Calculations on SnCdPb$_{3}$Te$_{5}$ in R$\bar{3}$m (R3m ordered phase, 14% dissimilar pairs) with GGA-PBEsol yield a total energy minus that of the R3m configuration in which 29% of pairs are unlike of 1.433 meV/atom.